OFR2 predicts that HfZrPt2 in No. 99 has a volume per atom of 19 A^3/atom.

DFT-PBEsol gives a (100) slab of Ca3Zn in No. 62 (11.8-Å-thick slab) an E_vac − EF of 2.8 eV.

DFT (r2SCAN) gives a gallium-on-lead substitution (site 2 of 2) in Pb6S5 in No. 12 (1 out of 18) (remark: doubtful: the cells may differ in a second way, such as a distortion that only some of them made, so their differences needn't come from the stated change) an a-axis lattice constant of 7.148 Å, a lattice constant b of 12.48 Å, a lattice constant c of 7.257 Å, a doped-site bond distance d_avg, averaged over the 5 nearest neighbours of 2.917 Å and a lattice volume change on a per-atom basis of -0.499 %.

DFT-PBEsol predicts that a neutral vacancy on the niobium sublattice in Ta3Nb2 in No. 139 (25-atom supercell, Nb-rich conditions) has a formation enthalpy of 3.4 eV.

hybrid DFT (HSE06) gives Ti2NiSi2 in No. 127 a calculated Eg of 0.0 eV.

hybrid DFT (HSE06) gives a neutral selenium-on-sulfur antisite (site 1 of 3) in Pt4S3Se4Te in No. 8 (periodic cell with 24 atoms) a calculated largest Eg near the Fermi energy of 0.204 eV and a calculated HOMO-LUMO gap of 0.204 eV.

DFT-PBEsol predicts that a neutral Ti-on-Ga antisite (next to 4 Ga, 1 Hf and 7 Ti) in HfTi5Ga6 in Immm (36-atom cell, from the pure elements) has a formation enthalpy of 1.1 eV.

DFT (LDA) gives the (11-20) surface of CsAgSnCl6 in P312 (6.8 Å film) an EA of 5.2 eV.